| Crystal | Symmetry | Functional | Remark | Heat of formation [eV atom⁻¹] |
|---|---|---|---|---|
| In7AlP8 | P-42m, no. 111 | PBE+D3(BJ) | - | -0.24 |
| ZnCd2S2Se | P3m1, no. 156 | r2SCAN | doubtful: it includes the strain energy of another functional's geometry | -0.81 |
| CuGaS2 | P3m1, no. 156 | PBE | - | -0.48 |
| TiSi2C3 | P3m1, no. 156 | PBE | - | -0.19 |